Relaxed structures from a DFT study of Ti substituting for Cu at the coincidence interface of Al-terminated θ-CuAl2(001) with Ti(0001)

They can include metastable forms and reference structures, such as a clean host or a free molecule. Learned potentials proposed many of the starting structures, and made any amorphous part.

A periodic cell (Al60Cu29Ti61, net moment 1.1 μB), relaxed in r2SCAN with the first 33 atoms held:
150
Lattice="6.0007 6.0007 0 -12.0015 6.0007 0 -1.7239 -0.3663 21.6312" pbc="T T T"
Cu -4.832 5.656 0.276
Al -7.832 8.625 0.277
Al -4.163 10.399 0.41
Al -1.536 2.36 0.466
Ti 0.922 6.165 18.392
Ti -7.492 8.605 18.368
Ti -3.84 4.972 18.502
Ti -0.301 1.353 18.566
Ti -6.139 2.636 18.611
Ti 3.599 5.186 18.623
Ti -8.747 3.722 18.656
Ti -0.957 4.064 18.813
Ti -9.323 6.45 18.86
Ti -4.796 7.582 18.874
Ti 1.766 3.114 19.14
Ti -6.548 5.341 19.232
Ti -2.065 6.854 19.246
Ti -3.009 1.9 19.301
Ti -5.499 10.45 19.293
Cu -2.578 4.207 20.701
Cu 0.561 7.338 20.675
Cu -8.02 9.751 20.707
Al -4.906 3.702 20.839
Cu -11.01 6.674 20.825
Al 1.985 5.353 20.946
Al -6.831 7.6 20.859
Al -1.377 0.163 21.082
Al -0.518 2.738 21.098
Al -9.131 5.097 21.092
Al -7.426 2.849 21.201
Al -4.099 6.186 21.247
Cu -3.94 8.69 21.194
Al -0.828 5.589 21.53
Cu -3.806 7.788 1.301
Cu -6.887 10.839 1.285
Cu -0.991 4.806 1.392
Cu 2.087 7.688 1.384
Cu -10.018 7.756 1.393
Cu -6.708 4.503 1.472
Al -7.88 6.661 2.36
Al -5.967 8.654 2.413
Al 0.057 2.759 2.639
Al -2.957 3.75 2.592
Al 3.001 3.787 2.567
Al -10.837 5.675 2.646
Al 1.077 5.71 2.648
Al -1.925 6.782 2.59
Al 4.15 6.756 2.634
Al -2.819 9.731 2.586
Al -4.836 5.733 2.713
Al 0.072 8.575 2.69
Cu -6.913 10.68 3.678
Cu -3.87 1.72 3.788
Cu -6.89 4.75 3.812
Cu -0.948 4.759 3.789
Cu -9.913 7.694 3.781
Cu -3.943 7.803 3.758
Al 0.008 0.728 4.944
Al 3.015 5.618 4.904
Al -7.931 8.662 4.936
Al -1.839 8.667 4.947
Al -4.895 9.807 4.881
Al -1.839 2.701 4.966
Al -4.806 3.777 4.955
Al 1.109 3.774 4.985
Al -8.931 5.662 4.955
Al -3.003 5.761 4.962
Al -5.974 6.824 4.96
Al 0.065 6.792 4.987
Cu -6.951 10.669 6.098
Cu -3.861 1.719 6.176
Cu -6.777 4.744 6.181
Cu -0.957 4.794 6.169
Cu -10.004 7.656 6.186
Cu -3.956 7.87 6.201
Al -1.813 0.652 7.17
Al -6.133 8.58 7.218
Al -5.863 2.601 7.31
Al -0.042 2.747 7.312
Al -3.062 3.924 7.283
Al -10.852 5.431 7.263
Al 1.223 5.613 7.282
Al -2.033 6.894 7.315
Al -2.694 9.762 7.26
Al 3.021 3.616 7.359
Al -4.913 5.968 7.423
Al -7.98 6.672 7.351
Cu -3.575 1.673 8.574
Cu -6.734 4.57 8.629
Cu -0.976 5.03 8.551
Cu -10.211 7.511 8.641
Cu -6.92 10.472 8.61
Ti -4.156 8.631 9.164
Al -0.786 1.246 9.582
Al -1.426 8.21 9.609
Al 3.078 5.267 9.742
Al -8.681 5.599 9.748
Al -3.438 5.929 9.715
Al -8.169 8.512 9.73
Al -2.258 3.464 9.84
Al 0.701 3.637 9.831
Al 0.645 6.469 9.776
Al -6.111 6.697 9.792
Al -4.949 3.313 9.914
Al -11.141 5.174 9.976
Ti -3.294 1.432 11.346
Ti -1.37 5.567 11.42
Ti -10.471 7.483 11.393
Ti -6.934 4.363 11.529
Ti -5.909 8.963 11.555
Ti -2.972 8.214 11.757
Ti -0.898 -0.114 11.861
Ti 1.37 5.056 12.014
Ti -7.78 7.006 11.957
Ti -0.899 2.68 12.126
Ti -3.547 4.063 12.11
Ti -0.008 7.668 12.127
Ti -9.666 4.829 12.175
Ti -4.874 6.291 12.254
Ti -8.482 9.573 12.287
Ti -2.077 6.999 14.014
Ti -5.745 10.596 14.034
Ti -3.153 2.239 14.074
Ti 1.448 3.341 14.09
Ti -5.606 3.424 14.053
Ti -0.986 4.548 14.053
Ti 3.715 5.666 14.075
Ti -9.442 6.857 14.07
Ti -4.537 8.172 14.104
Ti -6.81 5.784 14.159
Ti -8.328 3.64 14.292
Ti -0.114 1.223 14.495
Ti 1.105 6.12 14.455
Ti -7.208 8.383 14.459
Ti -3.603 4.935 14.705
Ti -0.301 7.576 16.079
Ti -8.69 9.907 16.144
Ti -9.872 5.056 16.236
Ti -1.475 2.763 16.361
Ti -5.102 6.372 16.381
Ti -3.036 0.61 16.518
Ti -6.672 4.186 16.577
Ti 0.719 4.23 16.616
Ti -7.745 6.617 16.623
Ti -10.249 7.715 16.613
Ti -5.431 9.003 16.617
Ti -4.159 3.029 16.681
Ti -12.528 5.417 16.663
Ti -1.75 5.436 16.655
Ti -2.925 7.899 16.691

A periodic cell (Al60Cu29Ti61, net moment 1.3 μB), relaxed in r2SCAN with the first 33 atoms held:
150
Lattice="6.0007 6.0007 0 -12.0015 6.0007 0 -1.7239 -0.3663 21.6312" pbc="T T T"
Cu -4.832 5.656 0.276
Al -7.832 8.625 0.277
Al -4.163 10.399 0.41
Al -1.536 2.36 0.466
Ti 0.922 6.165 18.392
Ti -7.492 8.605 18.368
Ti -3.84 4.972 18.502
Ti -0.301 1.353 18.566
Ti -6.139 2.636 18.611
Ti 3.599 5.186 18.623
Ti -8.747 3.722 18.656
Ti -0.957 4.064 18.813
Ti -9.323 6.45 18.86
Ti -4.796 7.582 18.874
Ti 1.766 3.114 19.14
Ti -6.548 5.341 19.232
Ti -2.065 6.854 19.246
Ti -3.009 1.9 19.301
Ti -5.499 10.45 19.293
Cu -2.578 4.207 20.701
Cu 0.561 7.338 20.675
Cu -8.02 9.751 20.707
Al -4.906 3.702 20.839
Cu -11.01 6.674 20.825
Al 1.985 5.353 20.946
Al -6.831 7.6 20.859
Al -1.377 0.163 21.082
Al -0.518 2.738 21.098
Al -9.131 5.097 21.092
Al -7.426 2.849 21.201
Al -4.099 6.186 21.247
Cu -3.94 8.69 21.194
Al -0.828 5.589 21.53
Cu -3.827 7.797 1.285
Cu -6.879 10.869 1.297
Cu -1.03 4.846 1.379
Cu -10.014 7.803 1.379
Cu 2.043 7.759 1.385
Cu -6.746 4.506 1.485
Al -7.903 6.676 2.345
Al -5.994 8.683 2.421
Al 3.015 3.878 2.54
Al 0.045 2.807 2.619
Al -2.997 3.798 2.586
Al -10.82 5.73 2.634
Al 1.054 5.767 2.64
Al -1.953 6.81 2.582
Al 4.11 6.781 2.629
Al -2.865 9.732 2.6
Al -4.922 5.746 2.719
Al 0.036 8.605 2.717
Cu -9.901 7.797 3.741
Cu -3.993 7.796 3.719
Cu -6.887 10.75 3.712
Cu -3.897 1.765 3.798
Cu -6.975 4.765 3.845
Cu -0.97 4.802 3.771
Al 0.007 0.857 4.895
Al 1.109 3.908 4.931
Al -3.06 5.734 4.907
Al -7.891 8.772 4.917
Al -4.883 9.809 4.876
Al -1.879 2.762 4.965
Al -4.911 3.808 5.004
Al 3.068 5.7 4.965
Al -9.008 5.769 4.96
Al -6.063 6.809 4.985
Al 0.03 6.858 4.987
Al -1.945 8.693 4.982
Cu -4.032 7.759 6.139
Cu -9.941 7.916 6.126
Cu -3.881 1.762 6.183
Cu -7.018 4.704 6.231
Cu -0.973 4.85 6.156
Cu -6.827 10.763 6.165
Al -0.08 2.817 7.239
Al -10.93 6.006 7.226
Al -2.011 6.934 7.17
Al -6.121 8.607 7.225
Al -3.255 9.871 7.226
Al -1.812 0.648 7.321
Al -3.059 3.938 7.279
Al 1.244 5.648 7.269
Al -5.892 2.685 7.374
Al 3.271 3.797 7.401
Al -5.059 5.734 7.38
Al -8.024 6.733 7.365
Cu -3.642 1.765 8.561
Cu -1.025 5.169 8.551
Cu -10.088 7.952 8.585
Cu -7.177 4.48 8.67
Cu -4.248 7.807 8.653
Ti -6.022 10.584 9.19
Al -0.449 1.297 9.574
Al -1.406 7.901 9.626
Al -3.422 5.771 9.741
Al -7.915 8.577 9.732
Al -2.185 3.36 9.781
Al 0.631 3.782 9.769
Al 3.299 5.24 9.76
Al -9.023 6.09 9.836
Al 0.815 6.44 9.821
Al -6.147 6.465 9.797
Al -3.417 9.633 9.886
Al -5.023 3.369 9.966
Ti -1.256 5.504 11.325
Ti -3.168 1.368 11.41
Ti -5.609 8.795 11.421
Ti -7.199 4.271 11.457
Ti -10.278 7.977 11.476
Ti -12.486 5.921 11.812
Ti -2.973 7.843 11.787
Ti 1.494 5.002 12.007
Ti -7.617 7.065 11.992
Ti -0.861 2.654 12.101
Ti -3.441 4.001 12.093
Ti 0.039 7.666 12.135
Ti -9.839 4.885 12.195
Ti -5.004 6.044 12.31
Ti -8.128 9.701 12.257
Ti -0.933 4.525 14.038
Ti 3.796 5.74 14.006
Ti -9.433 6.857 14.041
Ti -3.156 2.266 14.105
Ti -5.636 3.404 14.053
Ti 1.59 3.375 14.068
Ti -2.044 6.959 14.077
Ti -4.609 8.06 14.068
Ti -5.769 10.533 14.121
Ti -8.418 3.556 14.233
Ti -6.922 5.699 14.205
Ti 1.155 6.117 14.442
Ti -0.036 1.226 14.462
Ti -7.231 8.312 14.56
Ti -3.602 4.912 14.684
Ti -0.277 7.547 16.081
Ti -8.652 9.942 16.15
Ti -9.845 5.053 16.213
Ti -1.445 2.75 16.338
Ti -5.103 6.34 16.366
Ti -3.013 0.612 16.516
Ti -6.689 4.149 16.572
Ti 0.738 4.232 16.609
Ti -1.745 5.412 16.636
Ti -10.218 7.725 16.601
Ti -5.417 8.989 16.615
Ti -4.152 3.019 16.686
Ti -12.495 5.425 16.685
Ti -7.729 6.583 16.678
Ti -2.923 7.878 16.692

A periodic cell (Al60Cu29Ti61, net moment 0.8 μB), relaxed in r2SCAN with the first 33 atoms held:
150
Lattice="6.0007 6.0007 0 -12.0015 6.0007 0 -1.7239 -0.3663 21.6312" pbc="T T T"
Cu -4.832 5.656 0.276
Al -7.832 8.625 0.277
Al -4.163 10.399 0.41
Al -1.536 2.36 0.466
Ti 0.922 6.165 18.392
Ti -7.492 8.605 18.368
Ti -3.84 4.972 18.502
Ti -0.301 1.353 18.566
Ti -6.139 2.636 18.611
Ti 3.599 5.186 18.623
Ti -8.747 3.722 18.656
Ti -0.957 4.064 18.813
Ti -9.323 6.45 18.86
Ti -4.796 7.582 18.874
Ti 1.766 3.114 19.14
Ti -6.548 5.341 19.232
Ti -2.065 6.854 19.246
Ti -3.009 1.9 19.301
Ti -5.499 10.45 19.293
Cu -2.578 4.207 20.701
Cu 0.561 7.338 20.675
Cu -8.02 9.751 20.707
Al -4.906 3.702 20.839
Cu -11.01 6.674 20.825
Al 1.985 5.353 20.946
Al -6.831 7.6 20.859
Al -1.377 0.163 21.082
Al -0.518 2.738 21.098
Al -9.131 5.097 21.092
Al -7.426 2.849 21.201
Al -4.099 6.186 21.247
Cu -3.94 8.69 21.194
Al -0.828 5.589 21.53
Cu -3.762 7.766 1.293
Cu -6.821 10.81 1.297
Cu -0.821 4.701 1.415
Cu 2.165 7.616 1.395
Cu -9.958 7.735 1.419
Cu -6.675 4.487 1.479
Al -7.813 6.631 2.393
Al -5.9 8.614 2.404
Al -1.85 6.698 2.538
Al -2.857 3.694 2.608
Al 3.112 3.708 2.632
Al 4.219 6.696 2.641
Al -2.771 9.714 2.581
Al 0.137 2.672 2.688
Al -10.755 5.65 2.667
Al 1.194 5.639 2.664
Al -4.76 5.659 2.706
Al 0.145 8.538 2.675
Cu -3.855 7.743 3.721
Cu -6.802 10.632 3.691
Cu -6.804 4.692 3.839
Cu -0.833 4.694 3.812
Cu 2.204 7.673 3.796
Cu -9.805 7.64 3.854
Al 3.095 5.558 4.905
Al -2.89 5.658 4.922
Al -1.713 8.579 4.876
Al -4.768 9.749 4.888
Al 0.143 0.696 4.952
Al -1.737 2.634 4.969
Al -4.737 3.719 4.989
Al -8.783 5.664 5.044
Al 0.167 6.724 4.993
Al -5.882 6.779 4.957
Al -7.801 8.603 4.957
Al 1.217 3.673 5.052
Cu -3.829 7.728 6.115
Cu -6.846 10.635 6.08
Cu -3.784 1.66 6.187
Cu -6.71 4.727 6.235
Cu -0.817 4.691 6.204
Cu -9.862 7.569 6.366
Al -1.659 0.732 7.076
Al -10.705 5.335 7.191
Al -1.786 6.813 7.195
Al -2.593 9.6 7.154
Al -2.907 3.803 7.292
Al 1.299 5.585 7.304
Al -4.786 5.803 7.319
Al -5.949 8.599 7.299
Al -8.858 9.6 7.296
Al -5.73 2.613 7.387
Al 0.187 2.745 7.504
Al -7.881 6.557 7.732
Cu -6.818 10.807 8.507
Cu -3.483 1.571 8.599
Cu -0.939 4.93 8.604
Cu -3.765 7.964 8.584
Cu -6.55 4.606 8.762
Ti -10.205 7.091 9.215
Al -8.844 4.497 9.606
Al 2.895 5.053 9.609
Al -3.351 5.702 9.598
Al -1.387 8.081 9.614
Al -7.689 8.694 9.589
Al -0.985 1.041 9.672
Al 0.648 6.397 9.825
Al -5.737 6.828 9.811
Al -2.238 3.322 9.901
Al -5.208 9.664 9.898
Al -4.921 3.128 9.987
Al 0.549 3.444 10.085
Ti -8.175 6.568 11.173
Ti -3.186 1.197 11.409
Ti -1.455 5.525 11.418
Ti -3.382 8.078 11.377
Ti -7.096 10.971 11.452
Ti -6.974 4.17 11.612
Ti -9.147 8.98 11.776
Ti -11.148 6.973 11.876
Ti -6.287 8.339 12.05
Ti -9.852 4.642 12.111
Ti 1.283 5.053 12.125
Ti -3.571 3.858 12.177
Ti 0.035 7.619 12.185
Ti -1.06 2.713 12.268
Ti -4.681 6.014 12.282
Ti 3.634 5.459 13.877
Ti -6.857 5.949 13.947
Ti -9.44 6.847 13.944
Ti -2.145 7.067 13.892
Ti -5.727 10.602 14.049
Ti -3.254 2.156 14.137
Ti 1.364 3.294 14.137
Ti -5.672 3.484 14.089
Ti -1.06 4.597 14.098
Ti -4.587 8.121 14.096
Ti -8.365 3.697 14.312
Ti 1.06 6.096 14.539
Ti -7.381 8.556 14.537
Ti -0.208 1.183 14.554
Ti -3.625 4.916 14.75
Ti -0.371 7.61 16.062
Ti -9.907 5.067 16.266
Ti -8.763 9.911 16.261
Ti -1.527 2.774 16.383
Ti -5.16 6.362 16.37
Ti -3.056 0.591 16.482
Ti -7.786 6.636 16.544
Ti -6.714 4.22 16.572
Ti 0.667 4.214 16.643
Ti -12.563 5.402 16.637
Ti -10.279 7.697 16.585
Ti -5.457 8.998 16.621
Ti -4.199 3.008 16.718
Ti -1.779 5.452 16.671
Ti -2.977 7.9 16.653

A periodic cell (Al60Cu29Ti61, net moment 3.5 μB), relaxed in r2SCAN with the first 33 atoms held:
150
Lattice="6.0007 6.0007 0 -12.0015 6.0007 0 -1.7239 -0.3663 21.6312" pbc="T T T"
Cu -4.832 5.656 0.276
Al -7.832 8.625 0.277
Al -4.163 10.399 0.41
Al -1.536 2.36 0.466
Ti 0.922 6.165 18.392
Ti -7.492 8.605 18.368
Ti -3.84 4.972 18.502
Ti -0.301 1.353 18.566
Ti -6.139 2.636 18.611
Ti 3.599 5.186 18.623
Ti -8.747 3.722 18.656
Ti -0.957 4.064 18.813
Ti -9.323 6.45 18.86
Ti -4.796 7.582 18.874
Ti 1.766 3.114 19.14
Ti -6.548 5.341 19.232
Ti -2.065 6.854 19.246
Ti -3.009 1.9 19.301
Ti -5.499 10.45 19.293
Cu -2.578 4.207 20.701
Cu 0.561 7.338 20.675
Cu -8.02 9.751 20.707
Al -4.906 3.702 20.839
Cu -11.01 6.674 20.825
Al 1.985 5.353 20.946
Al -6.831 7.6 20.859
Al -1.377 0.163 21.082
Al -0.518 2.738 21.098
Al -9.131 5.097 21.092
Al -7.426 2.849 21.201
Al -4.099 6.186 21.247
Cu -3.94 8.69 21.194
Al -0.828 5.589 21.53
Cu -3.84 7.845 1.29
Cu -6.88 10.904 1.283
Cu -1.066 4.888 1.372
Cu -10.029 7.821 1.381
Cu 1.966 7.876 1.373
Cu -6.738 4.557 1.503
Al -7.922 6.723 2.373
Al -6.015 8.738 2.429
Al 2.976 3.928 2.498
Al 0.007 2.838 2.616
Al -3.064 3.899 2.57
Al -10.816 5.755 2.643
Al 1.031 5.826 2.63
Al 4.04 6.814 2.589
Al -1.985 6.857 2.578
Al -2.848 9.79 2.596
Al -4.978 5.867 2.723
Al -0.013 8.673 2.762
Cu -9.939 7.858 3.746
Cu -4.008 7.896 3.728
Cu -6.921 10.812 3.679
Cu -3.932 1.847 3.789
Cu -0.998 4.852 3.752
Cu -6.987 4.855 3.894
Al -0.029 0.937 4.867
Al 1.073 3.955 4.929
Al -3.095 5.801 4.891
Al 2.992 5.781 4.918
Al -7.915 8.829 4.894
Al -4.905 9.924 4.913
Al -1.917 2.829 4.952
Al -4.957 3.901 5.037
Al -8.988 5.883 5.019
Al -6.081 6.92 5.012
Al -0.013 6.935 4.969
Al -1.944 8.819 4.989
Cu -1.009 4.918 6.134
Cu -9.957 7.946 6.145
Cu -4.029 7.866 6.118
Cu -6.937 10.861 6.085
Cu -3.964 1.872 6.184
Cu -7.048 4.833 6.366
Al -1.921 7.043 7.069
Al -1.86 0.881 7.167
Al -11.064 6.053 7.239
Al -0.077 2.936 7.253
Al 3.131 3.878 7.283
Al -3.07 3.994 7.271
Al 1.147 5.776 7.258
Al -6.037 8.811 7.316
Al -3.24 10.027 7.253
Al -5.051 5.861 7.361
Al -5.878 2.873 7.497
Al -8.014 6.875 7.578
Cu -1.108 5.227 8.547
Cu -3.808 7.949 8.529
Cu -3.7 1.762 8.575
Cu -10.104 8.121 8.604
Cu -6.852 10.916 8.584
Ti -7.318 4.623 9.207
Al -0.481 1.276 9.516
Al -3.516 5.689 9.616
Al -9.77 5.956 9.635
Al -1.481 7.842 9.609
Al 3.012 5.235 9.69
Al -5.868 7.049 9.675
Al -2.237 3.334 9.798
Al 0.461 3.794 9.81
Al -7.858 8.84 9.783
Al -5 9.689 9.762
Al 0.718 6.446 9.866
Al -5.039 3.245 10.131
Ti -1.424 5.564 11.326
Ti -3.142 1.258 11.431
Ti -3.428 7.929 11.415
Ti -7.874 6.593 11.496
Ti -10.344 7.946 11.451
Ti -6.583 11.515 11.491
Ti -7.223 3.771 11.791
Ti 1.351 4.954 12.01
Ti -5.166 5.879 12.03
Ti -6.064 8.563 12.011
Ti -0.88 2.528 12.057
Ti -9.82 4.686 12.098
Ti -3.393 3.961 12.187
Ti 0.189 7.476 12.318
Ti -8.41 9.539 12.422
Ti -9.427 6.798 13.948
Ti -2.052 6.978 13.91
Ti -0.956 4.534 13.988
Ti -6.914 5.722 14.039
Ti 3.825 5.714 13.963
Ti -3.131 2.253 14.146
Ti 1.475 3.27 14.118
Ti -5.611 3.409 14.114
Ti -5.75 10.468 14.067
Ti -4.542 7.956 14.15
Ti -8.407 3.552 14.33
Ti -0.049 1.127 14.396
Ti 1.23 6.017 14.519
Ti -7.211 8.283 14.571
Ti -3.606 4.935 14.717
Ti -0.293 7.536 16.063
Ti -8.665 9.931 16.108
Ti -9.872 5.039 16.216
Ti -1.415 2.737 16.311
Ti -5.141 6.304 16.425
Ti -2.982 0.599 16.518
Ti -6.685 4.139 16.572
Ti 0.748 4.193 16.648
Ti -1.733 5.394 16.626
Ti -7.749 6.558 16.627
Ti -10.215 7.689 16.579
Ti -5.406 8.973 16.639
Ti -4.136 2.999 16.715
Ti -12.498 5.4 16.665
Ti -2.928 7.843 16.675

A periodic cell (Al60Cu29Ti61, net moment 1.6 μB), relaxed in r2SCAN with the first 33 atoms held:
150
Lattice="6.0007 6.0007 0 -12.0015 6.0007 0 -1.7239 -0.3663 21.6312" pbc="T T T"
Cu -4.832 5.656 0.276
Al -7.832 8.625 0.277
Al -4.163 10.399 0.41
Al -1.536 2.36 0.466
Ti 0.922 6.165 18.392
Ti -7.492 8.605 18.368
Ti -3.84 4.972 18.502
Ti -0.301 1.353 18.566
Ti -6.139 2.636 18.611
Ti 3.599 5.186 18.623
Ti -8.747 3.722 18.656
Ti -0.957 4.064 18.813
Ti -9.323 6.45 18.86
Ti -4.796 7.582 18.874
Ti 1.766 3.114 19.14
Ti -6.548 5.341 19.232
Ti -2.065 6.854 19.246
Ti -3.009 1.9 19.301
Ti -5.499 10.45 19.293
Cu -2.578 4.207 20.701
Cu 0.561 7.338 20.675
Cu -8.02 9.751 20.707
Al -4.906 3.702 20.839
Cu -11.01 6.674 20.825
Al 1.985 5.353 20.946
Al -6.831 7.6 20.859
Al -1.377 0.163 21.082
Al -0.518 2.738 21.098
Al -9.131 5.097 21.092
Al -7.426 2.849 21.201
Al -4.099 6.186 21.247
Cu -3.94 8.69 21.194
Al -0.828 5.589 21.53
Cu -3.821 7.819 1.301
Cu -6.854 10.86 1.286
Cu -1.008 4.846 1.375
Cu -10.002 7.793 1.387
Cu 2.03 7.782 1.379
Cu -6.727 4.531 1.491
Al -7.878 6.692 2.384
Al -5.973 8.693 2.445
Al 3.041 3.852 2.538
Al 0.049 2.785 2.613
Al -3.022 3.839 2.55
Al -10.788 5.71 2.639
Al 1.087 5.757 2.624
Al -1.954 6.822 2.581
Al 4.106 6.766 2.587
Al -2.819 9.745 2.603
Al -4.907 5.813 2.72
Al 0.038 8.627 2.722
Cu -0.96 4.81 3.745
Cu -6.865 10.749 3.688
Cu -3.889 1.782 3.781
Cu -9.878 7.792 3.764
Cu -3.963 7.852 3.766
Cu -6.921 4.791 3.856
Al 0.093 0.84 4.84
Al -1.847 2.775 4.889
Al 1.124 3.896 4.915
Al 3.039 5.691 4.885
Al -3.054 5.775 4.923
Al 0.016 6.879 4.934
Al -7.859 8.758 4.926
Al -4.858 3.812 5.008
Al -8.938 5.777 5.014
Al -5.998 6.859 5.01
Al -1.909 8.767 5.027
Al -4.855 9.857 4.962
Cu -1.026 4.855 6.119
Cu -6.868 10.771 6.106
Cu -3.839 1.719 6.192
Cu -9.904 7.846 6.166
Cu -3.976 7.84 6.2
Cu -6.916 4.77 6.258
Al -1.517 0.95 6.887
Al -1.932 6.955 7.179
Al 0.11 3.005 7.286
Al 3.077 3.892 7.288
Al 1.013 5.722 7.252
Al -5.819 2.667 7.371
Al -3.058 3.788 7.351
Al -10.861 5.827 7.396
Al -4.933 5.816 7.361
Al -7.873 6.86 7.375
Al -5.989 8.821 7.404
Al -2.953 9.852 7.487
Cu -1.175 5.062 8.528
Cu -10.005 7.974 8.635
Cu -7.061 10.978 8.608
Ti -3.265 1.215 8.729
Cu -6.851 4.661 8.708
Cu -3.963 7.891 8.709
Al -0.409 1.228 9.457
Al -1.512 8.178 9.541
Al -3.54 5.663 9.679
Al -8.926 5.833 9.692
Al -4.912 10.062 9.675
Al 0.525 6.375 9.81
Al -7.778 8.667 9.775
Al -4.984 3.138 9.871
Al -2.263 3.328 9.887
Al 0.341 3.694 9.88
Al 2.784 4.786 9.949
Al -5.976 6.746 9.87
Ti -1.554 5.539 11.389
Ti -10.303 7.876 11.376
Ti -3.325 1.133 11.549
Ti -7.008 4.297 11.47
Ti -3.232 8.154 11.542
Ti -6.829 11.519 11.461
Ti -7.83 6.901 11.914
Ti -5.918 8.807 11.903
Ti -0.922 2.434 12.073
Ti -3.657 3.906 12.093
Ti -9.855 4.905 12.147
Ti 1.111 4.887 12.076
Ti -0.056 7.644 12.125
Ti -4.813 6.167 12.398
Ti -8.452 9.564 12.429
Ti -2.096 6.997 13.93
Ti -1.008 4.489 14.005
Ti 3.759 5.713 13.987
Ti -3.18 2.226 14.129
Ti 1.443 3.29 14.137
Ti -5.64 3.404 14.07
Ti -9.438 6.862 14.07
Ti -5.774 10.567 14.073
Ti -8.346 3.654 14.164
Ti -6.851 5.776 14.159
Ti -4.497 8.149 14.185
Ti -0.086 1.167 14.464
Ti 1.133 6.059 14.459
Ti -7.177 8.338 14.56
Ti -3.588 4.883 14.697
Ti -0.299 7.553 16.058
Ti -8.686 9.922 16.118
Ti -9.856 5.037 16.202
Ti -1.461 2.746 16.338
Ti -5.102 6.352 16.355
Ti -3.026 0.594 16.509
Ti -6.688 4.166 16.578
Ti 0.723 4.215 16.639
Ti -1.747 5.419 16.631
Ti -7.735 6.589 16.65
Ti -10.233 7.703 16.623
Ti -4.161 3.003 16.711
Ti -12.518 5.41 16.671
Ti -2.914 7.897 16.687
Ti -5.409 8.999 16.665

A periodic cell (Al60Cu29Ti61, net moment 1 μB), relaxed in r2SCAN with the first 33 atoms held:
150
Lattice="6.0007 6.0007 0 -12.0015 6.0007 0 -1.7239 -0.3663 21.6312" pbc="T T T"
Cu -4.832 5.656 0.276
Al -7.832 8.625 0.277
Al -4.163 10.399 0.41
Al -1.536 2.36 0.466
Ti 0.922 6.165 18.392
Ti -7.492 8.605 18.368
Ti -3.84 4.972 18.502
Ti -0.301 1.353 18.566
Ti -6.139 2.636 18.611
Ti 3.599 5.186 18.623
Ti -8.747 3.722 18.656
Ti -0.957 4.064 18.813
Ti -9.323 6.45 18.86
Ti -4.796 7.582 18.874
Ti 1.766 3.114 19.14
Ti -6.548 5.341 19.232
Ti -2.065 6.854 19.246
Ti -3.009 1.9 19.301
Ti -5.499 10.45 19.293
Cu -2.578 4.207 20.701
Cu 0.561 7.338 20.675
Cu -8.02 9.751 20.707
Al -4.906 3.702 20.839
Cu -11.01 6.674 20.825
Al 1.985 5.353 20.946
Al -6.831 7.6 20.859
Al -1.377 0.163 21.082
Al -0.518 2.738 21.098
Al -9.131 5.097 21.092
Al -7.426 2.849 21.201
Al -4.099 6.186 21.247
Cu -3.94 8.69 21.194
Al -0.828 5.589 21.53
Cu -3.799 7.79 1.298
Cu -6.857 10.835 1.306
Cu -0.945 4.788 1.398
Cu 2.103 7.688 1.385
Cu -9.991 7.758 1.385
Cu -6.71 4.499 1.482
Al -7.854 6.651 2.374
Al -5.948 8.658 2.435
Al 0.088 2.74 2.633
Al -2.941 3.753 2.588
Al 3.068 3.798 2.589
Al 1.118 5.699 2.642
Al 4.171 6.743 2.641
Al -1.913 6.763 2.571
Al -2.803 9.718 2.591
Al -10.793 5.672 2.666
Al -4.85 5.73 2.712
Al 0.087 8.578 2.695
Cu -3.925 7.794 3.745
Cu -6.842 10.693 3.723
Cu -3.857 1.715 3.777
Cu -6.875 4.725 3.849
Cu -0.91 4.746 3.793
Cu -9.85 7.707 3.758
Al -1.808 2.682 4.94
Al 1.168 3.79 4.946
Al 3.087 5.623 4.943
Al -2.985 5.703 4.904
Al -7.837 8.692 4.936
Al 0.077 0.764 4.958
Al -4.801 3.772 4.99
Al -8.897 5.683 4.986
Al -5.966 6.818 4.981
Al 0.077 6.795 4.979
Al -1.844 8.683 4.993
Al -4.831 9.79 4.962
Cu -3.834 1.688 6.147
Cu -9.885 7.726 6.143
Cu -6.854 4.718 6.238
Cu -0.912 4.761 6.203
Cu -3.919 7.786 6.164
Cu -6.839 10.701 6.159
Al -1.88 6.879 7.111
Al -1.77 0.694 7.223
Al 0.076 2.752 7.26
Al -2.972 3.768 7.299
Al -10.772 5.628 7.335
Al 1.238 5.577 7.324
Al -4.866 5.791 7.311
Al -7.785 6.77 7.34
Al -5.794 2.654 7.36
Al 3.194 3.702 7.362
Al -5.903 8.708 7.416
Al -2.77 9.708 7.502
Cu -3.697 1.585 8.51
Cu -9.878 7.63 8.544
Cu -6.674 4.597 8.723
Cu -3.848 7.756 8.673
Cu -6.746 10.722 8.703
Ti -1.035 4.969 8.803
Al -0.319 1.231 9.43
Al 1.135 3.611 9.63
Al -1.461 7.935 9.58
Al -8.688 5.757 9.716
Al -7.981 8.662 9.748
Al -4.6 9.968 9.653
Al 3.238 5.439 9.757
Al -3.617 5.534 9.761
Al -5.95 6.848 9.823
Al -2.36 3.072 9.867
Al 0.745 6.449 9.879
Al -5.025 3.126 10.022
Ti -10.287 7.574 11.369
Ti -7.071 4.246 11.521
Ti -1.569 5.618 11.491
Ti -3.311 8.131 11.526
Ti -3.286 1.247 11.64
Ti -12.515 5.747 11.624
Ti -5.999 9.023 11.779
Ti 1.1 4.912 11.94
Ti -7.713 6.998 11.939
Ti -0.763 2.658 11.961
Ti -3.557 3.94 12.144
Ti -9.754 4.835 12.157
Ti -0.054 7.628 12.207
Ti -8.56 9.688 12.252
Ti -4.907 6.141 12.371
Ti -0.981 4.544 14.013
Ti 3.795 5.711 13.96
Ti -9.475 6.846 14.038
Ti -2.147 7.03 13.963
Ti 1.458 3.328 14.111
Ti -5.622 3.422 14.069
Ti -4.588 8.146 14.123
Ti -5.739 10.591 14.102
Ti -3.114 2.297 14.198
Ti -6.892 5.76 14.184
Ti -8.379 3.626 14.257
Ti -0.123 1.233 14.387
Ti 1.196 6.097 14.363
Ti -7.263 8.384 14.462
Ti -3.604 4.93 14.713
Ti -0.299 7.558 16.028
Ti -8.685 9.942 16.116
Ti -9.856 5.056 16.252
Ti -1.444 2.757 16.375
Ti -5.119 6.36 16.365
Ti -3.027 0.607 16.506
Ti -6.69 4.174 16.584
Ti 0.726 4.257 16.609
Ti -7.748 6.623 16.636
Ti -10.256 7.726 16.597
Ti -5.443 9.006 16.628
Ti -4.162 3.021 16.716
Ti -12.515 5.442 16.658
Ti -1.748 5.431 16.65
Ti -2.932 7.889 16.684
